Calculated properties

Formula & Space group & System & Theory & Result \\
\hline
Ca$_{2}$Ni$_{2}$Zn & #71 & (1 0 0) slab, 4.1 Å thick & LDA & density of states within about 0.2 eV of the Fermi level 0.606 states/eV per atom \\
VGa$_{2}$O$_{4}$ & #74 & neutral Ga-site vacancy ($\mathrm{v_{Ga}}$) (4-fold site), supercell size: 28 atoms & HISS & net spin moment of the cell 1 μB; largest spin moment on one atom 2.178 μB \\
LaAg$_{2}$Al$_{2}$ & #129 & (1 0 0) slab, 6.6 Å thick & r2SCAN+D3(BJ)-ATM & density of states within about 0.2 eV of the Fermi level 0.779 states/eV per atom \\
CuHfNS & #166 & (11$\bar{2}$0) slab, 9.0 Å thick & HSE12 & electron affinity 3.68 eV \\
Ra$_{2}$PdO$_{3}$ & #71 & (0 0 1) slab, 13.5 Å thick & MGGAC & electron affinity 1.61 eV \\
CoTeBr & #59 & - & r2SCAN+rVV10 & density of states within about 0.4 eV of the Fermi level 0.463 states/eV per atom; spin polarisation near the Fermi level -5.17 %; largest spin moment on one atom 0.308 μB \\
Ba$_{2}$Sb$_{2}$As$_{3}$P & #1 & - & r²SCAN & volume 29.8 Å³/atom \\
HfNiP & #62 & (0 1 0) slab, 3.7 Å thick & PBEsol+DMFT & largest lasting moment of a d shell in the paramagnet 0.050 μB; largest instantaneous moment of a d shell 0.992 μB; mass enhancement of the quasiparticles 1.101 \\